Computed values

TiAgAuIn (I-4m2, No. 119) was studied in DFT (r2SCAN) (remark: metallic, and in good metals electrons carry most of the heat), where its K/μ equals 3.88, its longitudinal speed of sound equals 3.85 km/s, its v_t equals 1.69 km/s, its average sound speed v_avg equals 1.91 km/s, its Debye characteristic temperature equals 216 K and its theoretical minimum κ_L equals 0.58 W/m·K.

Ca2VO3 (P-3m1) was studied in r2SCAN+U, where its zz component of the Ca electric-field-gradient tensor in its principal axis system equals -0.91 ×10²¹ V/m², its Ca quadrupolar asymmetry parameter η_Q equals 0.13, its magnitude of e²qQ/h at the Ca site equals 0.902 MHz, its highest ν_NQR(Ca) equals 0.193 MHz, its zz component of the V electric-field-gradient tensor in its principal axis system equals 1.03 ×10²¹ V/m² and its V quadrupolar asymmetry parameter η_Q equals 0.24.